Computed values

| crystal | case | functional | remark | ¹⁷O C_Q [MHz] |
|---|---|---|---|---|
| glassy InGaZnO4 | O atom (bonded to 1 In, 1 Ga and 2 Zn; 3.21 Å from the defect) at interstitial H (charge -1; as a hydroxyl; nearest metals Zn at 2.6 Å, Zn at 2.7 Å, In at 2.7 Å, In at 2.9 Å and Zn at 3.4 Å) | HSE06 on r2SCAN geometries | such values missed their lab check; a learned potential made the glass; it may ionize in a larger cell; metals trap two of the electrons, and in HSE06 such forms are almost never as stable as charge +1 | 3.70 |